Calculated properties

Ge on Ru's site in amorphous Ru50Zr50, mean over sites by DFT (r2SCAN) (remark: not checked against measurements; a learned potential made the glass; sites were chosen for an easy hop of the host's atom) -> E_bind to an adjacent Ru vacancy (> 0 for attraction) 0.09 eV, hopping barrier to a neighbouring vacant Ru site 1.22 eV
amorphous Ru80P20 with one Ru atom replaced by P, mean value over the sites sampled by PBEsol on r2SCAN geometries (remark: not checked against measurements; a learned potential made the glass; some hops differ from the host atom's; sites were chosen for an easy hop of the host's atom) -> E_bind to an adjacent Ru vacancy (> 0 for attraction) 0.15 eV
amorphous Ru80P20 with one Ru atom replaced by Y, mean value over the sites sampled by RPBE on r2SCAN geometries (remark: not checked against measurements; a learned potential made the glass; only 1 site gave a value; sites were chosen for an easy hop of the host's atom) -> E_bind to an adjacent Ru vacancy (> 0 for attraction) 0.47 eV, hopping barrier to a neighbouring vacant Ru site 0.61 eV
amorphous Ru70Ta30 with one Ru atom replaced by Sn, mean value over the sites sampled by DFT (r2SCAN) (remark: not checked against measurements; a learned potential made the glass; sites were chosen for an easy hop of the host's atom) -> E_bind to an adjacent Ru vacancy (> 0 for attraction) 0.68 eV